Formula	Symmetry	Method	Total magnetic moment per atom [μ_B/atom]
calcium tantalum nitride (Ca2TaN3)	C2/c, monoclinic	r2SCAN meta-GGA	0.00
CaEu2Ag2 intermetallic	P4/mbm, tetragonal	r2SCAN meta-GGA	0.00